MgZnSi₂As₄ (I4̄), -3.6% axial strain in the [110] direction / DFT-r2SCAN / directional harmonic mean hole mass ⟨1/mh*⟩⁻¹: 0.250 m0 / strain energy: 9.501 meV atom⁻¹ / σ (uniaxial, tension positive): -3.817 GPa
InAl2N3 (Cmc21), +1.5% uniaxial strain along [001] / r2SCAN+rVV10 / directional harmonic mean hole mass ⟨1/mh*⟩⁻¹: 0.740 m0
SrAl₂HfO₆ (Imm2) / DFT-PBE (remark: doubtful) / directional harmonic mean hole mass ⟨1/mh*⟩⁻¹: 1.201 m0
In₂GaYN₄ (Pm), at 1.5 gigapascals / DFT (LDA) / directional harmonic mean hole mass ⟨1/mh*⟩⁻¹: 1.911 m0
GeZn₃O₄ (P3m1) / DFT-PBE / directional harmonic mean hole mass ⟨1/mh*⟩⁻¹: 2.211 m0
ordered Mo₀.₇₅W₀.₂₅Se₂ (Imm2) / DFT (LDA) / directional harmonic mean hole mass ⟨1/mh*⟩⁻¹: 0.901 m0
Ge5SnN8 (Pm) / DFT-PBE (remark: doubtful) / directional harmonic mean hole mass ⟨1/mh*⟩⁻¹: 5.478 m0
GaAl₂N₃ (P6₃mc), applied [11̄00]–[0001] shear of +5.4% / DFT-PBE / directional harmonic mean hole mass ⟨1/mh*⟩⁻¹: 0.690 m0 / strain energy: 10.12 meV atom⁻¹ / shear component of the stress tensor: 5.431 GPa